At the r²SCAN level, LaYO₃ (lanthanum yttriate) (C2) shows an incompressibility of 130 GPa. According to r²SCAN, Y₃Ni₄ (Cmcm) has a volume-specific absorption cross-section σ_abs/V of a small sphere in H₂O (400–700 nm) of 16 μm²/μm³ and a volume-specific absorption cross-section σ_abs/V of a small sphere in H₂O (700–1350 nm) of 4.5 μm²/μm³. According to r²SCAN, Ba2Pt4AgAs3 (P-4m2) has a density of states at the Fermi level with spin-orbit coupling of 0.44 per eV per atom. At the r²SCAN+rVV10 level, CsLiNpBr₅ (P1̄) shows a mean atomic volume of 34.2 Å³/atom.